TaVTc₂ in Fm3̄m / r2SCAN / imaginary part of the interband dielectric function averaged over 800–2500 nm: 49.7 / mean absorption cross section per unit volume of a small sphere in water at wavelengths from 700 to 1350 nm: 2.6 μm² per μm³ / mean absorption cross section per unit volume of a small sphere in water at wavelengths from 400 to 700 nm: 8.3 μm² per μm³
Fe₅O₆ in P2₁, gap: HSE06, wavelength: 589, thickness: 30 / r2SCAN+U with independent particles and HSE06's gap, at long wavelengths / n(0) (IPA): 2.44 / IPA birefringence Δn(0) in the static limit: 0.261
Ca2BeSi3 in P6/mmm / r2SCAN / shear modulus: 56 GPa / E: 133 GPa
ordered Ba₀.₈Sr₀.₂SnO₃ (201) surface in P4/mmm / r2SCAN (remark: may be polar) / surface energy: 1.38 J m⁻²
MgGa2SiAs4 in I-42m / r2SCAN / formation energy per atom: -0.42 eV per atom
Ca₃MgB₈O₁₆ in P2₁ / G0W0@r2SCAN / calculated smallest direct gap from G0W0 with spin-orbit coupling: 9.18 eV / calculated energy difference between the lowest direct and fundamental quasiparticle gaps (G₀W₀ including spin–orbit coupling): 0.00 eV
Ga₄BiSb₃ in P4̄3m / r2SCAN, with independent particles / extinction coefficient k of the film at 365 nm: 2.32 / film RI at 365 nm: 4.11
Sc3Te2Se in I4/mmm, spin-orbit: if heavy / Eliashberg theory (on r2SCAN's linear response, with PBEsol's spin-orbit correction) / isotropic Eliashberg Tc (r2SCAN, SOC-corrected where applicable): 3.5 K / anisotropic Eliashberg Tc with the r2SCAN functional (incl. SOC correction, if any): 4.5 K / dimensionless e-ph coupling constant: 0.75 / α²F-weighted log-average phonon energy from r2SCAN, including any correction for SOC: 10.3 meV / linear specific heat coefficient γel (r2SCAN, incl. any SOC correction): 17.16 mJ/(mol K²) / intrinsic London penetration depth from r²SCAN, with any correction for spin-orbit coupling: 68 nm